First-principles data

- the reaction N2O* → NO* + N* on Mo(110) precovered with 8.9 Cl per nm², 1.12 nm² cell: RPBE//rev-vdW-DF2 (remark: the layer rearranges into a higher form than its reference, and a lower one may exist; an adsorbed state may be short-lived; the reactant is unbound in this method, so this means little) energy barrier for the surface reaction from the adsorbed initial state 0.39 eV
- InGaZnO4 (space group P2/m), Li on Zn's site next to interstitial F, Ga and Zn ordered in rows, charge +1, spin 3/2, about C1 symmetry, nucleus: Ga with 5 O at 1.85 to 2.07 Å, 4.31 Å from the atom with the most spin: HSE ⁶⁹Ga quadrupole coupling constant 10.8 MHz, asymmetry of the EFG tensor 0.86, atomic spin population (Voronoi partitioning) -0.013 electrons, s-projected spin magnetization within the atom's PAW sphere -0.007 electrons, site-projected net spin of p character (PAW sphere) -0.010 electrons, d-orbital spin population in the atom's PAW sphere 0.001 electrons
- gas-phase abstraction reaction of Nb(CH₃)₃Cl₂ with OH to give Nb(CH₂)(CH₃)₂Cl₂ and H₂O: ωB97M-V//ωB97X-D3(BJ) ratio of the Eckart tunneling-corrected to the uncorrected rate constant for the highest TS at 100 °C 1, ratio of the Eckart tunneling-corrected to the uncorrected rate constant for the highest TS at 200 °C 1, ratio of the Eckart tunneling-corrected to the uncorrected rate constant for the highest TS at 300 °C 1, ratio of the Eckart tunneling-corrected to the uncorrected rate constant for the highest TS at 400 °C 1
- HfO2 on GaN(0001), N atom (bonded to 3 Ga at 1.85 to 1.86 Å; 0.0 Å from the defect's centre; 1.1 Å into the GaN from the interface at the N face (000-1) of GaN) at an N dangling bond (backed by three Ga) (charge -1; 1.1 Å into the GaN from the interface at the N face (000-1) of GaN) in a stack: r2SCAN ΔSCF on HSE06 geometries (remark: atoms' shifts narrowly missed their lab check; one small model of the interface) XPS binding-energy shift of N 1s from the same atom's defect-free value -2.04 eV
- TiN (space group Fm3̄m, cubic), Rh diffusing by the vacancy mechanism, on Ti's site, paired with a vacancy of Ti: RPBE on r2SCAN geometries (remark: the same calculation in r2SCAN missed its lab check) diffusion activation energy at constant vacancy concentration 2.26 eV
- clean Ge(100)-p(2×2) with buckled dimers, reaction SiH2Cl2 → SiH2Cl* + Cl* (dissociative adsorption), 1.28 nm² cell: transition-state theory on HSE06-D3(BJ)//r2SCAN+rVV10 (remark: r2SCAN+rVV10 missed its lab check on barriers; a barrierless path may exist) lg(k/s⁻¹), adsorbed state → TS, at 300 °C 9.4, lg(k/s⁻¹), adsorbed state → TS, at 400 °C 9.7
- Al/Cu-terminated θ-CuAl₂(101) slab with adsorbed NH₂, 1.41 nm² cell: optB88-vdW//rev-vdW-DF2 (remark: not checked against measurements) E_f per adsorbate at 0.7 nm⁻² (average, referenced to NH₃(g) and H₂(g)) -0.99 eV, E_f per adsorbate at 7.1 nm⁻² (average, referenced to NH₃(g) and H₂(g)) -0.83 eV
- β-Si₃N₄ (0001) surface without adsorbates, C atom (bonded to 3 H and Si; one of 3 alike) of intact adsorbed SiMe4, coverage 0.67 per nm²: r2SCAN ΔSCF on r2SCAN+rVV10 geometries (remark: not checked against measurements; the surface is metastable, as it has a lower form; at best metastable, as a reacted form is lower) core-level C 1s binding-energy shift (relative to C bonded to 3 H and Si in gaseous SiMe4) 0.45 eV, initial-state part of the C 1s shift (relative to C bonded to 3 H and Si in gaseous SiMe4) 1.38 eV, final-state (screening) part of the C 1s shift (relative to C bonded to 3 H and Si in gaseous SiMe4) -0.93 eV
- zinc-blende BP (space group F4̄3m, cubic), K incorporated on the B sublattice: HSE (remark: not converged with the cell's size) trap level Et − Ev (+/0) 0.79 eV, trap depth Ec − Et (+/0) 1.17 eV, trap level Et − Ev (0/-) 1.13 eV, trap depth Ec − Et (0/-) 0.83 eV, trap level Et − Ev (-/2-) 1.65 eV, trap depth Ec − Et (-/2-) 0.31 eV
- bilayer of WSiGeN4 (N-Ge-N-W-N-Si-N from the bottom) on WSiGeN4 (N-Si-N-W-N-Ge-N from the bottom) in AbBcBbA BaAcAaB stacking, sites lettered from the bottom, anions in capitals: r2SCAN+rVV10 (remark: not checked against measurements) interlayer distance between facing atomic planes 2.779 angstrom, in-plane rigid-layer mode frequency 20.0 cm^-1, rigid-layer breathing mode frequency 30.0 cm^-1
- F/Cu(100) with 23.7 F atoms nm⁻² adsorbed on the originally clean surface, removal of one surface atom as CuF2(g), 1.01 nm² cell: r2SCAN+rVV10 (remark: not checked against measurements; a rebuilt layer, which a real surface needn't reach; an upper bound) energy required for removal at the least strongly held site found, any ligands being taken from the surface 3.61 eV
- F diffusion from a deeper to a shallower site at Al/Rh-terminated RhAl(110), the most weakly bound atom of an adsorbed layer of 10.6 F atoms/nm² (8 per cell), with the others left on the surface, from its most stable site 2.15 to 4.3 Å deep to that on the surface: RPBE on rescaled rev-vdW-DF2 geometries (remark: not checked against measurements; the layer reconstructs the surface, and other reconstructions may be lower; metastable, as a structure with a displaced host atom lies over 1 eV lower) effective barrier for the overall process, ZPE not included 0.16 eV
- wurtzite GaN, Sr incorporated on the Ga sublattice, charge 0, spin 1/2, about Cs symmetry, nucleus: Sr with 5 N at 2.31 to 3.05 Å, part of the defect, 2.32 Å from the atom with the most spin: r2SCAN on HSE06 geometries nuclear quadrupole coupling constant of ⁸⁷Sr 51.9 MHz, atomic spin population (Voronoi partitioning) 0.045 electrons
- α-cristobalite SiO2(101) with 4.9 single silanols per nm², C atom (in C9H27N3Sn; bonded to 3 H and N; one of 6 alike) of reacted Sn(iPr)(NMe2)3 (turned into C9H27N3Sn (with H2 from the slab, on O)), coverage 0.61 per nm²: HSE06 ΔSCF on r2SCAN+rVV10 geometries (remark: not checked against measurements; other products may be lower) core-level C 1s binding-energy shift (relative to C bonded to 3 H and N in gaseous Sn(iPr)(NMe2)3) 0.99 eV
- phosphorus ingress at the stepped (101̄5) face of ruthenium, 1.0 P atoms/nm², from its most stable site on the surface to that 2.15 to 4.3 Å deep: rev-vdW-DF2 + harmonic transition-state theory (remark: not checked against measurements; a lower route may have been missed) base-10 logarithm of the rate constant in s⁻¹ at 200 °C -55.6, base-10 logarithm of the rate constant in s⁻¹ at 300 °C -43.8, base-10 logarithm of the rate constant in s⁻¹ at 400 °C -35.5
- tetragonal HfO₂, Rh incorporated on the Hf sublattice: r²SCAN (remark: the spin is unsure) no. of unpaired electrons for defect charge +4 3, no. of unpaired electrons for defect charge +3 2, no. of unpaired electrons for defect charge +1 2, no. of unpaired electrons for defect charge 0 1, no. of unpaired electrons for defect charge -1 0.0, no. of unpaired electrons for defect charge -2 3
- Ir(111) surface with a 1/4 ML (2×2) oxygen overlayer in fcc hollow sites, Cl atom (in Cl4Mo; bonded to Mo) of reacted MoCl5 (split into Cl4Mo (on Ir and O) and Cl (on Ir)), coverage 0.98 per nm²: r2SCAN ΔSCF on r2SCAN+rVV10 geometries (remark: not checked against measurements; other products may be lower) Cl 2p3/2 binding energy shift relative to Cl bonded to H in gas-phase HCl (work function of the adsorbate-free surface added) -4.36 eV, Cl 2p3/2 BE shift, initial-state part (adsorbate-free surface WF added, reference: Cl bonded to H in gas-phase HCl) -0.24 eV, Cl 2p3/2 BE shift due to final-state effects, referenced to Cl bound to H in HCl vapor (WF of the adsorbate-free surface added to the BE) -4.12 eV
- clean (101̄0) surface of AlN, N atom (bonded to 2 C and Si, and to Al of the surface) of intact adsorbed SiH3(NMe2), coverage 1.08 per nm²: HSE06 ΔSCF on r2SCAN+rVV10 geometries (remark: its lab check passed, but had no case like this; at best metastable, as a reacted form is lower) N 1s BE (vs. E_vac of the adsorbate-free surface, one-point calibration to experiment) 403.96 eV, N 1s core-level shift with respect to the substrate line 2.84 eV
- amorphous Ga-Zn oxide (Ga:Zn = 5:1), O atom (bonded to 2 Ga and 1 Zn; 3.33 Å from the defect) at an O vacancy (charge +2; the missing O was bonded to 3 Ga and 1 Zn; nearest metals Zn at 2.3 Å, Ga at 2.4 Å, Ga at 2.5 Å, Ga at 2.6 Å and Ga at 3.2 Å): HSE06 on r2SCAN geometries (remark: such values missed their lab check; a learned potential made the glass; includes a lasting rearrangement of the glass) nuclear quadrupole coupling constant C_Q of ¹⁷O 5.64 MHz
- GaAs (space group F4̄3m, cubic), Cd substituting for Ga at the As core of a 90° Shockley partial, Burgers vector 1/6⟨112⟩, line along ⟨110⟩, glide plane (111), core structure: glide set, with the double-period reconstruction, one defect per 16.0 Å of line: HSE06 on r2SCAN geometries (remark: the same calculation in r2SCAN missed its lab check in Si; includes the potential of a charged line, which depends on the cell) segregation energy to the dislocation for charge state -1, sign chosen so that positive means attraction 0.74 eV
- initially bare Al(110), then modified (added Br: 1.1 per nm²), recoil ejection of AlBr from the surface, kick along the outward normal to the group AlBr as a whole, which has 7 Al-Al bonds to the surface and whose Al lies 2.32 Å below the highest atom, 0.90 nm² cell at 0 K, one trajectory after a recoil of 2.765 eV: r2SCAN molecular dynamics highest force resisting detachment of AlBr from the surface 1.36 eV/Å, outward z-displacement of AlBr at the point of maximum force 1.04 angstrom, AlBr exit angle relative to the normal as it clears the surface 1 degrees, E_trans,∥(AlBr) on clearing the surface 0.00 eV, kinetic part of the AlBr rovibrational energy at escape 0.01 eV, kinetic energy of the substrate when the AlBr group clears the surface 0.12 eV
- H₂O₂ on the bare tantalum (110) surface, coverage 0.81 per nm², reacted: split into 2 × OH (on Ta), 1 O-O bond opened: r2SCAN+rVV10 (remark: this method missed its lab check) ΔE_ads, reactive, from the gas phase (exothermic < 0) -8.30 eV
- monoclinic ZrO₂, Ca incorporated on the Zr sublattice neighboring Ti incorporated on the Zr sublattice, charge -1, spin 1/2, about C1 symmetry, nucleus: O with 1 Ti at 1.86 Å, 1 Zr at 2.14 Å and 1 Ca at 2.56 Å, 2.17 Å from the atom with the most spin: HSE (remark: this charge is never the stable one) ¹⁷O HFC principal value Aii (lowest in magnitude) 10.7 MHz, ¹⁷O A-tensor eigenvalue of intermediate magnitude 12.7 MHz, ¹⁷O principal hyperfine coupling constant (largest in magnitude) -176 MHz, A_iso^core(¹⁷O) 55.0 MHz
- a-In–Ga–Zn–O with cation ratio In:Ga:Zn = 1:3:6, O atom (neighbours Ga at 1.84 Å (which has 4 O), Zn at 1.95 Å (4 O), Zn at 1.97 Å (5 O), Zn at 2.35 Å (5 O)), defect-free, quenched sample 5, 1 eV broadening, energy scale calibrated to ZnO's measured peak: r2SCAN with a full core hole (remark: such values missed their lab check; a learned potential made the glass) E_onset (O K-edge, σ = 0.25 Mb) 532.60 eV, E_centroid (O K-edge XAS, 528–548 eV) 538.46 eV, energy of the 1st of 3 peaks in the oxygen K-edge X-ray absorption spectrum 534.9 eV, energy of the 2nd of 3 maxima in the oxygen K-edge X-ray absorption spectrum 542.7 eV, energy position of peak 3 of 3 in the O K-edge absorption spectrum 546.2 eV